Calculated properties

Task: estimate the hybrid DFT (HSE06) result for La2PaN4 (Pbam, No. 55).
Answer: largest sphere-integrated N moment magnitude 0.31 μB and largest sphere-integrated Pa moment magnitude 0.15 μB

Task: estimate the DFT (r2SCAN) result for La2NiIr4Si3 (P-4m2, No. 115).
Answer: Drude plasma frequency 2.48 eV, RMS Fermi velocity 2.84 ×10⁵ m/s, product of electrical resistivity ρ and carrier mean free path λ 25.0 ×10⁻¹⁶ Ω m², ħω_p,min 0.96 eV, ωp,max 2.95 eV and ρ × λ (best axis) 17.8 ×10⁻¹⁶ Ω m²

Task: estimate the DFT (r2SCAN) result for CaCu3Ga4 (P4/mmm).
Answer: colour parameter L* 87, a* value -4, CIELAB yellow-blue coordinate b* 8 and colour coordinate C* (CIELAB) 9

Q: What does DFT (r2SCAN) give for Cm2GeMoO8 (I-4, No. 82)?
A: The net magnetisation is 0.00 μB per formula unit.

Task: estimate the DFT (r2SCAN) result for Ni3Si (P63/mmc, No. 194).
Answer: reflectance (λ = 450 nm) 57 %, reflectance (λ = 550 nm) 57 %, reflectance (λ = 633 nm) 65 % and reflectance (λ = 650 nm) 66 %

Q: What does DFT (r2SCAN) give for Sc2HfPd3Ge3 (Amm2, No. 38)?
A: The Vzz at the Sc nucleus is 0.51 ×10²¹ V/m², the quadrupole asymmetry parameter for scandium is 0.35, the absolute value of the nuclear quadrupole coupling constant of scandium is 2.72 MHz, the Sc NQR frequency ν_NQR (highest line) is 0.576 MHz, the Vzz at the Hf nucleus is -3.21 ×10²¹ V/m² and the quadrupole asymmetry parameter for hafnium is 0.85.

Task: estimate the DFT (r2SCAN) result for K3TaO4 (Fmm2, No. 42).
Answer: me* (DOS) 0.60 m₀, effective density of states in the conduction band at 300 K 1.2e+19 cm^-3, spacing of the two lowest CBs 1.82 eV, hole mass 8.3 m₀, hole density-of-states effective mass 9.1 m₀ and effective valence band density of states (300 K) 6.9e+20 cm^-3

Q: What does r²SCAN with spin–orbit coupling give for Sr2TiSnO6 (C2/m, No. 12)?
A: The VB spin splitting is 0.00 meV, the α (VB spin splitting) is 0.00 eV Å, the spin splitting ΔCB is 0.00 meV and the coefficient α of the linear-in-k spin splitting in the conduction band is 0.00 eV Å.

Task: estimate the DFT (r2SCAN) result for MnAg2Zn4 (Cmmm).
Answer: 3d-projected electron count per Mn site in the occupied bands 5.7, occupied Mn 3d band center relative to the Fermi level -3.18 eV, 4d-projected electron count per Ag site in the occupied bands 9.9, occupied Ag 4d band center relative to the Fermi level -5.05 eV, 3d-projected electron count per Zn site in the occupied bands 10 and occupied Zn 3d band center relative to the Fermi level -7.83 eV

Task: estimate the r²SCAN+rVV10 result for La4OsRhCl2 (P2/m).
Answer: small-sphere absorption in water over the 400–700 nm range 11 μm²/μm³ and small-sphere absorption in water over the 700–1350 nm range 7.2 μm²/μm³

Task: estimate the r²SCAN+U result for NiGaO3 (P-1, No. 2).
Answer: max. atomic-sphere spin moment ms 1.03 μB

Task: estimate the r²SCAN+rVV10 result for C20H12ClO2PS (P-1, No. 2).
Answer: 2p-projected electron count per O site in the occupied bands 4.5, oxygen 2p band centre (filled states only, valence band top at zero) -5.49 eV, 3p-projected electron count per S site in the occupied bands 3.9, sulfur 3p band centre (filled states only, valence band top at zero) -3.47 eV, 3p-projected electron count per Cl site in the occupied bands 5.3 and chlorine 3p band centre (filled states only, valence band top at zero) -2.90 eV